DFT results

Q: What does GFN1-xTB (tight binding) give for Si2C3 in #74 (+0.8% equibiaxial strain in (010))?
A: The volume is 11.4 Å³ per atom.

Task: estimate the r²SCAN result for MgCd2Sc6Al3 in #12.
Answer: DOS near EF (about ±0.4 eV) 0.648 states/eV per atom, Hill-averaged shear modulus GH 42.23 GPa, Young's modulus E in the Hill approximation 106.5 GPa, Poisson's ratio νH in the Hill approximation 0.261, isotropic aggregate VP 5.707 km s⁻¹ and vt (polycrystal) 3.245 km s⁻¹

Task: estimate the GGA-PBEsol result for rock-salt rubidium fluoride in #225 (ε_[110] = +2%, uniaxial).
Answer: lowest optical-branch frequency at the BZ center (negative for an imaginary mode) 138.6 cm⁻¹, average high-frequency dielectric constant 2.135 and directionally averaged long-wavelength refractive index 1.461
In experiments on unstrained RbF (Fm-3m), the electronic permittivity is 1.93 (square of refractive index). In experiments on unstrained RbF (cubic, Fm-3m), the refractive index is 1.396 (at 589 nm).

Q: What does PET-MAD-S 1.6 (machine-learned potential) give for Ba3Mg4Zn2Sb6 in #157 (ε_[11-20] = -1.6%, uniaxial)?
A: The elastic strain energy is 1.574 meV per atom and the axial stress under uniaxial loading (tensile positive) is -1.007 GPa.

Task: estimate the r²SCAN result for Co7Ni2Cu in #156 (ε_[0001] = -2.4%, uniaxial).
Answer: lattice parameter along the a axis 2.486 angstrom, cell parameter along the c axis 19.80 angstrom, D_calc 9.295 g/cm3, avg. NN distance rNN 2.421 angstrom, shortest Ni–neighbor distance in the first coordination shell 2.437 angstrom and longest Ni bond length in the first coordination shell 2.486 angstrom

Q: What does WC give for Ru2Co3Rh in #25?
A: The net magnetic moment μ is 0.81 μ_B/atom.

Task: estimate the rev-vdW-DF2 result for FeGe2F6 in #2 (-3% equibiaxial strain in (001)).
Answer: volume 15.4 Å³ per atom

Q: What does r2SCAN+SOC give for HfMn2As2 in I4/mmm?
A: The volume is 14.7 Å³ per atom.

Q: What does rev-vdW-DF2 give for TaPtSe4 in #164 (0% unlike-species pairs, P-3m1 ordering)?
A: The DOS near EF (about ±0.4 eV) is 0.344 states/eV per atom.

Task: estimate the GGA-PBEsol result for Nb3Co2NiSi3 in P3m1 (+2% uniaxial strain along [0001], other dimensions held).
Answer: R at 589 nm 54.15 %, refractive index at a wavelength of 589 nm 4.867, k (589 nm) 2.835, refractive index at a wavelength of 193 nm 1.398 and k (193 nm) 2.628

Task: estimate the r2SCAN+D3(BJ) result for C6H7FO3 in P1 (at 1 GPa).
Answer: CBM effective mass 2.25 m₀

Q: What does GGA-PBEsol give for Fe3CoAl4 in P4/mmm (at 4 GPa)?
A: The DOS near EF (about ±0.2 eV) is 0.876 states/eV per atom, the spin polarization near the Fermi level is -63.88 %, the maximum site-projected spin moment is 0.702 μB, the magnetocrystalline anisotropy energy (positive for an easy axis) is -0.008 meV per atom, the MAE density (easy axis if positive) is -0.116 MJ/m³ and the orbital magnetic moment of the most magnetic element is 0.036 μB.

Task: estimate the r²SCAN result for CuBiOTe in P4/nmm.
Answer: volume 19.6 Å³ per atom

Task: estimate the HSE03 result for AuGe4 in #68.
Answer: volume 19.1 Å³ per atom

Q: What does GGA-PBEsol give for YRhC in #131 (at the lattice parameters of YCoC)?
A: The DOS near EF (about ±0.2 eV) is 0.473 states/eV per atom, the Hill-averaged shear modulus GH is 67.49 GPa, the Young's modulus E in the Hill approximation is 183.3 GPa, the elastic constant C11 is 649.3 GPa, the elastic constant C12 is 120.6 GPa and the elastic constant C13 is 147.5 GPa.

Task: estimate the GGA-PBEsol result for Fe3Co6Ni2Pd4 in #8 (67% unlike-species pairs, Cm ordering).
Answer: net magnetic moment μ 1.39 μ_B/atom